DFT results

MACE-MPA-0 (machine-learned potential) run on Mg5Al9 (R-3m), Zn substituting for Al (site 1 of 3), 1 in 36 finished: substitution energy E_sub = -0.1 eV
DFT-r2SCAN run on Ba₂TiMnSe₆, (10-10) film, ≈12-Å-thick layer (remark: not the ground state) finished: magnetization M = 0.3 μ_B/atom
DFT-r2SCAN run on orthorhombic Co₅Cu₂ (1 0 0) surface (Immm), film 3.7 angstroms in thickness finished: E_vac − E_F = 4.3 eV
HSE12s run on orthorhombic BaPt₃As (Cmcm) finished: density of electronic states g(E) within roughly 0.2 eV on either side of the Fermi level = 0.409 states/eV per atom
DFT-PBEsol run on VIr3In2 (P4/mmm), (110) surface, 4.1 Å film finished: E_vac − E_F = 4.5 eV
LDA+SOC run on cubic CaAgZn₄ (F4̄3m), neutral V(Zn), 24-atom supercell, referenced to the pure elements finished: formation energy E_f = 0.2 eV
DFT (LDA) run on monoclinic Ba₂LuScAu₂Te₆ (C2/m) (remark: doubtful: the gap is so narrow that the bands may be inverted) finished: electron effective mass m* = 0.48 m_e
PET-OMat-S+D3(BJ) (machine-learned potential) run on orthorhombic Li₃Ta₂NbCo₃Al₃ (Imm2) finished: volume = 13 Å³/atom